DFT-HSE06 gives a (11-20)-oriented rhombohedral Bi1 K1 S1 Se1 surface (R3m, no. 160) (film thickness 10.4 Å) an E_vac − E_VBM of 4.9 eV. DFT (LDA) gives a (1 0 0)-oriented tetragonal O4 Ti1 Zr1 surface (P-421m, no. 113) (film thickness 4.7 Å) an E_vac − E_VBM of 8.0 eV. HISS+SOC gives a (0 1 0)-oriented monoclinic Li3 O4 Ta1 surface (C2/m, no. 12) (film thickness 4.6 Å) an E_vac − E_VBM of 7.4 eV. DFT-PBEsol predicts that the (010) surface of Li2CdGeS4 (Pmn21) (13.6 Å film) has an E_vac − E_VBM of 6.0 eV.